First-principles data

Compound  Symmetry  Case  Functional  Remark  Result
Bi1 Ni2 Y5  I4/mcm  r2SCAN-relaxed structure  r²SCAN  -  ballistic-limit conductance per cross-sectional area, current crossing the (001) plane 0.237 ×10¹⁵ S/m²; ballistic-limit conductance per cross-sectional area, current crossing the (100) plane 0.246 ×10¹⁵ S/m²; ballistic-limit conductance per cross-sectional area, current crossing the (110) plane 0.236 ×10¹⁵ S/m²; ballistic-limit conductance per cross-sectional area, current crossing the (101) plane 0.254 ×10¹⁵ S/m²; ballistic-limit conductance per cross-sectional area, current crossing the (111) plane 0.244 ×10¹⁵ S/m²
MgZn2-type BaMg2  -  r2SCAN-relaxed structure  LAK  -  ballistic-limit conductance per cross-sectional area, current crossing the (0001) plane 0.177 ×10¹⁵ S/m²; ballistic-limit conductance per cross-sectional area, current crossing the (10-10) plane 0.364 ×10¹⁵ S/m²; ballistic-limit conductance per cross-sectional area, current crossing the (11-20) plane 0.373 ×10¹⁵ S/m²; ballistic-limit conductance per cross-sectional area, current crossing the (10-11) plane 0.337 ×10¹⁵ S/m²
B2 Rh6 Sn5  P-62m  r2SCAN-relaxed structure  LAK  -  ballistic-limit conductance per cross-sectional area, current crossing the (0001) plane 0.355 ×10¹⁵ S/m²; ballistic-limit conductance per cross-sectional area, current crossing the (10-10) plane 0.292 ×10¹⁵ S/m²; ballistic-limit conductance per cross-sectional area, current crossing the (11-20) plane 0.299 ×10¹⁵ S/m²; ballistic-limit conductance per cross-sectional area, current crossing the (10-11) plane 0.320 ×10¹⁵ S/m²
NaIrO3  Cmcm  r2SCAN structure, axes a < c < b  GGA-PBEsol  -  ballistic-limit conductance per cross-sectional area, current crossing the (111) plane 0.648 ×10¹⁵ S/m²
Cd1 P1 Pt5  P4/mmm  r2SCAN-relaxed structure  r2SCAN with spin–orbit coupling  -  ballistic-limit conductance per cross-sectional area, current crossing the (001) plane 0.379 ×10¹⁵ S/m²; ballistic-limit conductance per cross-sectional area, current crossing the (100) plane 0.438 ×10¹⁵ S/m²; ballistic-limit conductance per cross-sectional area, current crossing the (110) plane 0.441 ×10¹⁵ S/m²; ballistic-limit conductance per cross-sectional area, current crossing the (101) plane 0.437 ×10¹⁵ S/m²; ballistic-limit conductance per cross-sectional area, current crossing the (111) plane 0.445 ×10¹⁵ S/m²
Ga13 Nb5  Cmmm  DFT-r2SCAN optimised structure, c0 < a0 < b0  r²SCAN  -  ballistic-limit conductance per cross-sectional area, current crossing the (111) plane 0.290 ×10¹⁵ S/m²
Ti3SiC2  P63/mmc  -  HSE  not checked against measurements  ballistic-limit conductance per cross-sectional area, current crossing the (0001) plane 0.481 ×10¹⁵ S/m²; ballistic-limit conductance per cross-sectional area, current crossing the (10-10) plane 0.472 ×10¹⁵ S/m²; ballistic-limit conductance per cross-sectional area, current crossing the (11-20) plane 0.474 ×10¹⁵ S/m²; ballistic-limit conductance per cross-sectional area, current crossing the (10-11) plane 0.482 ×10¹⁵ S/m²; direction-averaged specific Sharvin conductance 0.504 ×10¹⁵ S/m²
D022 TaNi3  I4/mmm  r2SCAN structure  GGA-PBEsol  -  ballistic-limit conductance per cross-sectional area, current crossing the (001) plane 0.502 ×10¹⁵ S/m²; ballistic-limit conductance per cross-sectional area, current crossing the (100) plane 0.564 ×10¹⁵ S/m²; ballistic-limit conductance per cross-sectional area, current crossing the (110) plane 0.614 ×10¹⁵ S/m²; ballistic-limit conductance per cross-sectional area, current crossing the (101) plane 0.552 ×10¹⁵ S/m²; ballistic-limit conductance per cross-sectional area, current crossing the (111) plane 0.600 ×10¹⁵ S/m²
fcc Ir  -  -  TASK  not checked against measurements  ballistic-limit conductance per cross-sectional area, current crossing the (001) plane 2.04 ×10¹⁵ S/m²; ballistic-limit conductance per cross-sectional area, current crossing the (110) plane 2.03 ×10¹⁵ S/m²; ballistic-limit conductance per cross-sectional area, current crossing the (111) plane 1.90 ×10¹⁵ S/m²; direction-averaged specific Sharvin conductance 2.02 ×10¹⁵ S/m²
La3Pt2  R-3  r2SCAN structure  r2SCAN with spin–orbit coupling  -  ballistic-limit conductance per cross-sectional area, current crossing the (0001) plane 0.220 ×10¹⁵ S/m²; ballistic-limit conductance per cross-sectional area, current crossing the (10-10) plane 0.200 ×10¹⁵ S/m²; ballistic-limit conductance per cross-sectional area, current crossing the (11-20) plane 0.202 ×10¹⁵ S/m²; ballistic-limit conductance per cross-sectional area, current crossing the (10-11) plane 0.205 ×10¹⁵ S/m²
Li5 Sn2  R-3m  r2SCAN-relaxed structure  r2SCAN with spin–orbit coupling  -  ballistic-limit conductance per cross-sectional area, current crossing the (0001) plane 0.286 ×10¹⁵ S/m²; ballistic-limit conductance per cross-sectional area, current crossing the (10-10) plane 0.311 ×10¹⁵ S/m²; ballistic-limit conductance per cross-sectional area, current crossing the (11-20) plane 0.305 ×10¹⁵ S/m²; ballistic-limit conductance per cross-sectional area, current crossing the (10-11) plane 0.313 ×10¹⁵ S/m²
CaPtSb  Pnma  r2SCAN structure, axes b < a < c  GGA-PBEsol  -  ballistic-limit conductance per cross-sectional area, current crossing the (001) plane 0.315 ×10¹⁵ S/m²; ballistic-limit conductance per cross-sectional area, current crossing the (100) plane 0.331 ×10¹⁵ S/m²; ballistic-limit conductance per cross-sectional area, current crossing the (010) plane 0.508 ×10¹⁵ S/m²; ballistic-limit conductance per cross-sectional area, current crossing the (110) plane 0.459 ×10¹⁵ S/m²; ballistic-limit conductance per cross-sectional area, current crossing the (101) plane 0.322 ×10¹⁵ S/m²; ballistic-limit conductance per cross-sectional area, current crossing the (011) plane 0.469 ×10¹⁵ S/m²